Computed values

We ran r²SCAN on r²SCAN+rVV10 geometries on a C atom (in C4F5; bonded to 2 F and C, and to C of the surface) of reacted hexafluorobutadiene (split into C5H3F5 (with CH3 from the slab, with no bond to the surface) and F (on Si)) on SiO2 (amorphous, Si-CH3 coverage 4.1 nm⁻²) (0.69 nm⁻² coverage) (remark: one small patch, and a learned potential made the glass; other products may be lower) and found that its Bader charge on C in the ground state is 1.19 e, its Bader charge of C with the core hole (hole charge included) is 0.18 e and its gain in QTAIM electron population of the adsorbate due to the core hole (exaggerates the charge transfer) is 0.54.
We ran rev-vdW-DF2 on N* on Co(0001) and found that its smallest bond length between N of the adsorbate and Co of the surface is 1.75 angstrom.
When MoOF4 adsorbed on a full inhibitor layer of aniline (bound by aniline → C6H6N* + ½ H2; 4.5 per nm²) on pristine TiN(100) (A = 1.78 nm² per cell) is calculated with optB88-vdW//r²SCAN+rVV10 (remark: not checked against measurements; the adsorbed precursor is ionized, so this holds only at about one per cell), the adsorption energy for molecular (undissociated) adsorption, negative if favourable is -0.89 eV.
We ran PBE0-D3(BJ)//ωB97X-D3(BJ) on the gas-phase ion-pair formation e⁻ + SiMe3(tBu) → SiMe2(tBu)⁺ + CH3⁻ + e⁻ (remark: not checked against measurements) and found that its 0 K thermochemical limit for the reaction is 9.93 eV.
When PdAl2 (space group Fm-3m) ((110) top surface, current along [1-10], single crystal with fully diffuse surfaces) is calculated with r²SCAN + a Boltzmann size-effect model (remark: not checked against measurements; its bulk resistivity comes from a calculation that missed its lab check), the film resistivity ρ at t = 5 nm, T = 295 K is 10.9 μΩ cm, the film resistivity ρ at t = 10 nm, T = 295 K is 8.82 μΩ cm and the film resistivity ρ at t = 20 nm, T = 295 K is 7.57 μΩ cm.
When the gas-phase reaction ReI(CO)5 → Re(CO)5 + I is calculated with ωB97M-V//PBE0-D3(BJ), the DH_298 (bond dissociation enthalpy) is 256.4 kJ/mol, the reaction free energy at 298 K and 1 bar is 215 kJ/mol, the reaction free energy at 500 K and 1 bar is 186 kJ/mol and the reaction free energy at 700 K and 1 bar is 156 kJ/mol.
We ran PBE0-D3(BJ)/SMD//B3LYP-D4 with 12 explicit outer waters on aqueous complex formation ([Sn(NH3)(H2O)5]^2+ + NH3 = [Sn(NH3)2(H2O)2]^2+ + 3 H2O) (remark: the same calculation in ωB97M-V/SMD missed its lab check; the method's mean absolute error on like measurements is 2.2 log units) and found that its log₁₀ K_bind (25 °C) is 7.0.
When magnesium- and tantalum-codoped wurtzite AlN, with 25% and 12.5% of cation sites occupied, respectively ((0001) layer, +1% biaxial strain, one quasi-random Al30Mg12Ta6N48 structure, lowest polarization-inversion path found with no constraint on the path, 48 formula units) is calculated with r²SCAN+rVV10, the volume per cation site at the transition state is 23.21 Å^3, the axial ratio c/a at the transition state is 1.562 and the calculated energy band gap (at the transition state) is 2.0 eV.
When substitutional As on the O site (As_O) in o-HfO2 (space group Pca2_1) (site 4a, local environment Hf: 3, O: 1, mean bond length at the site 2.21 Å) is calculated with r²SCAN with HSE06 band edges (remark: a charge may not be stable; this method missed its lab check on levels), the 0–0 transition energy for hole capture starting from charge state -1 is 3.29 eV, the relaxation energy for hole capture in charge state -1 is 1.04 eV, the mean phonon energy E_ph for capture of a hole by the -1 charge state is 50 meV, the classical barrier for nonradiative hole capture in charge state -1 is 1.22 eV and the PL band width W(300 K) for hole capture by the -1 state is 0.62 eV.
We ran r²SCAN+rVV10 on the reaction Zr* + 4 F* + 2 Zn(C2H5)2(g) → Zr vacancy + ZrF2(C2H5)2(g) + 2 ZnF(C2H5)(g) at a top Zr atom (originally bonded to already come out onto the surface, 6.4 Å from its site, and has 6 F) on ZrO2(-111) (monoclinic, fluorinated surface, 18.0 F/nm²) (for a reconstructed variant of the surface, lateral cell area 1.33 nm²) (remark: this method missed its lab check on which materials etch; the surface has many rebuilt forms, and lower ones may exist; the surface is metastable, as it has a lower form) and found that its overall reaction energy per atom removed is 4.86 eV.
We ran optB88-vdW//r²SCAN+rVV10 on an inhibitor layer of octylphosphonic acid (bound by OctPO3H2 → PC8H18O3* + ½ H2) on bare Mo(110) surface (A = 1.54 nm² per cell) (remark: r2SCAN+rVV10 missed its lab check on layers' densities and losses) and found that its saturated surface coverage, with filling stopped when sites run out or the energy gain per further molecule is more than 2.0 eV below that of the first is 5.9 molecules per nm².
We ran non-spin-polarized r²SCAN+rVV10//rev-vdW-DF2 on the dissociation of adsorbed CO2 into adsorbed CO and O on Ir(211) (remark: the same calculation in rev-vdW-DF2 missed its lab check; these minima needn't be the lowest) and found that its activation barrier of the forward step, referenced to the local minimum just before the saddle point is 0.110 eV and its reverse activation energy relative to the adjacent product-side local minimum is 1.298 eV.